Calculations on a dilute Zn impurity in Co$_2$AlSi$_2$ (cobalt aluminum silicide) (P$\bar{3}$m1) with r²SCAN yield a ΔH$_{sol}$(Zn) of 0.67 eV, a solution energy of Zn referenced to its chemical potential at saturation of 0.67 eV and a change in supercell volume due to one Zn atom of 0.3 Å3. With r²SCAN, we obtain for a dilute Zn impurity in ordered TiGe$_{0.5}$Si$_{0.5}$ (P2$_1$/m) a ΔH$_{sol}$(Zn) of 0.64 eV, a solution energy of Zn referenced to its chemical potential at saturation of 0.64 eV and a change in supercell volume due to one Zn atom of 0.0 Å3. Calculations on a dilute Zn impurity in Ta$_5$Si$_3$N (P6$_3$/mcm) with r²SCAN yield a ΔH$_{sol}$(Zn) of 0.42 eV, a solution energy of Zn referenced to its chemical potential at saturation of 0.42 eV and a change in supercell volume due to one Zn atom of 1.3 Å3. Calculations on a dilute Zn impurity in HfTa$_5$Mo$_6$ intermetallic (Immm) with r²SCAN yield a ΔH$_{sol}$(Zn) of -0.01 eV, a solution energy of Zn referenced to its chemical potential at saturation of 0.59 eV and a change in supercell volume due to one Zn atom of -0.4 Å3.